Computed values

When a-HfO2/a-In3GaZn2O8 interface with a nearby oxygen vacancy (6.4 Å from interface 1 in a-In3GaZn2O8, coordinated by 1 Ga, 2 In and 1 Zn) is calculated with r2SCAN meta-GGA (remark: one site in one model; shallow levels aren't counted; a lower structure may be missing), the stable charge across the gap of amorphous In3GaZn2O8 is 2 e.
We ran HSE06 hybrid DFT on an O vacancy near the interface of amorphous Al2O3 on amorphous In3GaZn2O8 (1.1 Å into the amorphous In3GaZn2O8 from interface 1, at a site bonded to 1 Ga + 1 In + 1 Zn) (remark: one site in one model; shallow levels aren't counted; a lower structure may be missing) and found that its stable charge across the gap of amorphous In3GaZn2O8 is 2 e.